First-principles data

1. YFeF6 [C2/m], (100) surface, 10.5 Å film: DFT-HSE06 (remark: doubtful: it includes the strain energy of another functional's geometry) surface energy 0.92 J m⁻²
2. Cu2AsSe2S [Cmc21], (010) surface, 11.0 Å film: HSE12 (remark: doubtful: it includes the strain energy of another functional's geometry) surface energy 0.09 J m⁻²
3. orthorhombic LaAuS2(001) slab [Pmma], 11.5 Å thick film: r²SCAN+rVV10+SOC (remark: doubtful: it includes the strain energy of another functional's geometry) surface energy 0.47 J m⁻²
4. tetragonal ZrPd5Ag2(100) slab [I4/mmm], 4.0 Å thick film: DFT-r2SCAN surface energy 1.61 J m⁻²
5. tetragonal TiCuSn4(101) slab [P4/mcc], 6.3 Å thick film: MACE-MPA-0 (machine-learned potential) surface energy 0.59 J m⁻²
6. 1T-palladium diselenide(11-20) slab, 5.6 Å thick film: DFT-r2SCAN surface energy 0.76 J m⁻²
7. tetragonal Li3UO4(100) slab [I4/mmm], 11.1 Å thick film: PBEsol+U surface energy 0.73 J m⁻²
8. orthorhombic Na3H2I(010) slab [Immm], 9.4 Å thick film: DFT-r2SCAN surface energy 0.25 J m⁻²
9. cubic Y2AuZn(110) slab [Fm-3m], 7.5 Å thick film: DFT-PBEsol surface energy 1.13 J m⁻²
10. monoclinic Ga3Al3Sb2PAs3(010) slab [Cm], 12.3 Å thick film: PBEsol+D3 (remark: doubtful: it includes the strain energy of another functional's geometry) surface energy 0.84 J m⁻²
11. cubic TaNbWRu(110) slab [F-43m], 4.5 Å thick film: DFT-r2SCAN surface energy 2.81 J m⁻²
12. monoclinic Mn3Ga2Al2(100) slab [C2/m], 4.0 Å thick film: SevenNet-l3i5 (machine-learned potential) surface energy 1.26 J m⁻²
13. MgCd4O5 [I4/mmm], (110) surface, 4.6 Å film: DFT-HSE06 surface energy 0.60 J m⁻²
14. Pb2AuI7 [P-1], (100) surface, 4.3 Å film: DFT-PBEsol surface energy 0.10 J m⁻²
15. Mg2ZnS2Se [Cmc21], (110) surface, 12.0 Å film: DFT (LDA) surface energy 0.57 J m⁻²
16. tetragonal Al2BP2As(100) slab [I-4m2], 3.6 Å thick film: PET-MAD-S 1.6+D3(BJ) (machine-learned potential) surface energy 0.76 J m⁻²
17. monoclinic MgGa5(110) slab [C2/m], 7.3 Å thick film: DFT-PBEsol surface energy 0.57 J m⁻²
18. tetragonal TiTa8(100) slab [I4/mmm], 14.7 Å thick film: r²SCAN+SOC (remark: doubtful: it includes the strain energy of another functional's geometry) surface energy 2.71 J m⁻²
19. orthorhombic TiW3N4(100) slab [Imm2], 5.7 Å thick film: DFT-r2SCAN surface energy 2.58 J m⁻²
20. hexagonal Sc3MnAl3Si2(10-10) slab [P-62m], 5.7 Å thick film: DFT-HSE06 (remark: not the ground state; doubtful: it includes the strain energy of another functional's geometry) surface energy 1.53 J m⁻²
21. Zn2In3 [P4/mbm], (100) surface, 14.4 Å film: DFT-r2SCAN surface energy 0.48 J m⁻²
22. trigonal SrAlSiH(11-20) slab [P3m1], 12.6 Å thick film: r²SCAN+D3(BJ) surface energy 1.15 J m⁻²
23. orthorhombic ZrTaN3(100) slab [Pnma], 5.7 Å thick film: DFT-r2SCAN surface energy 1.20 J m⁻²
24. Al2O3 [P63/mmc], (10-10) surface, 10.5 Å film: DFT-HSE06 surface energy 1.57 J m⁻² [measured: Al2O3 (phase not stated): mean surface energy = 0.905 J/m² (face)]